{"formula": "AlB2-type VB₂", "xc": "PBEsol", "lowest Γ-point phonon frequency excluding acoustic modes (imaginary reported as negative) [cm-1]": 486.7}
{"formula": "Sc₆As₂PSe₃", "sg": "C2/m", "xc": "r²SCAN", "V/N [Å3/atom]": 20.1}
{"formula": "SrGeF₆", "sg": "Fm3̄m", "xc": "r2SCAN+SOC", "remark": "doubtful", "directionally averaged hole effective mass (harmonic mean) [m0]": 6.706}
{"formula": "HfRuIrAl", "sg": "F4̄3m", "case": "uniaxial ε_[111] = +2%, ε_⊥ = 0", "xc": "r²SCAN", "remark": "without LO-TO splitting", "highest Γ-point phonon frequency [cm-1]": 281}
{"formula": "TaVN₂", "sg": "P31m", "case": "with the lattice vectors of TaNbN₂", "xc": "HISS", "remark": "doubtful", "calculated band gap E_g [eV]": 0.31}
{"formula": "MoVCu₂Ge₄", "sg": "P4mm", "xc": "PBEsol", "remark": "doubtful", "basal-plane resistivity due to electron-phonon scattering at 300 K [uOhm cm]": 113.6}
{"formula": "Hf₂Ti₃NbN₆", "sg": "P6̄m2", "xc": "r²SCAN", "theoretical density [g cm⁻³]": 9.008, "mean nearest-neighbour distance [Å]": 2.171, "length of lattice vector a [Å]": 3.010, "c-axis lattice parameter [Å]": 15.91, "average of the 6 shortest interatomic distances from the Ti site [Å]": 2.152}
{"formula": "Rb₂I₂BrCl", "sg": "P1̄", "case": "(2,2) superlattice", "xc": "r2SCAN+D3(BJ)", "effective mass of electrons [m0]": 0.94}
{"formula": "MnIr₂", "sg": "Cmmm", "case": "under uniaxial strain of +2.4% in the [010] direction", "xc": "PBEsol", "lowest Γ-point phonon frequency excluding acoustic modes (imaginary reported as negative) [cm-1]": 100.4}
{"formula": "La₂AsBi", "sg": "R3̄m", "xc": "PBEsol", "V/N [Å3/atom]": 31.7}
{"formula": "CoNi₂Al", "sg": "R3̄m", "case": "with the lattice vectors of CoNi₂Cu", "xc": "PET-OMat-S (machine-learned potential)", "remark": "without LO-TO splitting", "highest Γ-point phonon frequency [cm-1]": 350}
{"formula": "GaAlN2", "sg": "P4/mmm", "case": "+2% biaxial strain in the (100) plane", "xc": "HSE06", "calculated band gap E_g [eV]": 2.18}